Formula; Case; Theory; Al-Cl bond distance (bond that forms during the reaction) [angstrom]; Al-Cl MBO (bond formed on reaction)
entrance-channel complex of the gas-phase ReCl5 + Al(CH3)3 → Re(CH3)Cl4 + Al(CH3)2Cl exchange reaction; on the triplet surface; ωB97X-D3(BJ); 2.57; 0.27